Calculated properties

PBE+rVV10L predicts that Li3PO4 (I4/mmm) has a hole effective mass mh* harmonically averaged over directions of 1.436 m_e.
GGA-PBE predicts that SrPbY₄O₈ (No. 38) has a hole effective mass mh* harmonically averaged over directions of 1.873 m_e.
GGA-PBEsol gives ordered Sc₀.₅In₀.₅N (No. 8) a hole effective mass mh* harmonically averaged over directions of 0.673 m_e.
LDA predicts that Ge₃ZrO₈ (No. 115) has a hole effective mass mh* harmonically averaged over directions of 1.337 m_e.
GGA-PBE gives LaScTa₂Se₈ (No. 8) a hole effective mass mh* harmonically averaged over directions of 2.435 m_e.
r2SCAN+rVV10 predicts that ordered CuIn₀.₅Al₀.₅Te₂ (No. 82) has a hole effective mass mh* harmonically averaged over directions of 0.208 m_e.
GGA-PBE gives zircon-type lutetium vanadate (No. 141) (+4.5% uniaxial strain along [001]) a hole effective mass mh* harmonically averaged over directions of 4.011 m_e, an E_strained − E_unstrained of 16.95 meV/atom and a uniaxial stress (tension positive) of 8.636 GPa.
GGA-PBE gives ordered Ge₀.₂₅Si₀.₇₅O₂ (No. 71) (+3% shear strain between [010] and [001]) a hole effective mass mh* harmonically averaged over directions of 1.357 m_e, an E_strained − E_unstrained of 2.186 meV/atom and a shear stress component of 2.746 GPa.
GGA-PBEsol predicts that anhydrous sodium sulfate-V (+3% biaxial strain in the (001) plane, other dimensions held) (remark: doubtful) has a hole effective mass mh* harmonically averaged over directions of 7.172 m_e.
LDA gives ScInGa₂O₆ (No. 146) (-1.5% biaxial strain in the (0001) plane) (remark: doubtful) a hole effective mass mh* harmonically averaged over directions of 1.788 m_e.
rev-vdW-DF2 gives Si₂O₃H₂ (No. 148) (+2.4% uniaxial strain along [0001], other dimensions held) (remark: doubtful) a hole effective mass mh* harmonically averaged over directions of 7.776 m_e.
rev-vdW-DF2 predicts that GaBN₂ (No. 25) (remark: doubtful) has a hole effective mass mh* harmonically averaged over directions of 0.720 m_e.
PBE+D3 gives CaCd₂P₂ (No. 164) (+1% biaxial strain in the (0001) plane) a hole effective mass mh* harmonically averaged over directions of 0.377 m_e.
LDA gives SrHgPBr (No. 25) (remark: doubtful: the gap is so narrow that the bands may be inverted) a hole effective mass mh* harmonically averaged over directions of 0.928 m_e.
BLYP gives Sc2In2GaN5 (R3m) (+0.75% biaxial strain in the (0001) plane) a hole effective mass mh* harmonically averaged over directions of 0.668 m_e, an E_strained − E_unstrained of 1.607 meV/atom and a ⟨σ∥⟩ (tension positive) of 2.757 GPa.
GLLB-SC gives TaNbO₅ (No. 8) a hole effective mass mh* harmonically averaged over directions of 1.516 m_e.
GGA-PBE predicts that ordered CdSe₀.₄Te₀.₆ (No. 119) has a hole effective mass mh* harmonically averaged over directions of 0.118 m_e.
LDA gives ordered Mg₁.₅Cd₁.₅P₂ (No. 111) (remark: doubtful: the gap is so narrow that the bands may be inverted) a hole effective mass mh* harmonically averaged over directions of 0.129 m_e.
r²SCAN predicts that Ba₃HfTi₂O₉ (No. 25) (+1.2% biaxial strain in the (100) plane) (remark: doubtful) has a hole effective mass mh* harmonically averaged over directions of 1.360 m_e.
r²SCAN gives ScAlAs₂ (No. 156) (remark: doubtful) a hole effective mass mh* harmonically averaged over directions of 0.516 m_e.
SCAN predicts that Cd3AlGaSnO8 (Cm) (+1% biaxial strain in the (010) plane) (remark: doubtful) has a hole effective mass mh* harmonically averaged over directions of 2.492 m_e.
LDA predicts that Ca₃PCl₃ (No. 221) has a hole effective mass mh* harmonically averaged over directions of 0.419 m_e.
r²SCAN gives ordered HfSn₀.₅Si₀.₅O₄ (No. 71) a hole effective mass mh* harmonically averaged over directions of 1.979 m_e and a ΔE relative to the Cmm2 configuration of -5.189 meV/atom.
GGA-PBE gives ordered W₀.₇₅Mo₀.₂₅Se₁.₅Te₀.₅ (No. 25) a hole effective mass mh* harmonically averaged over directions of 0.945 m_e.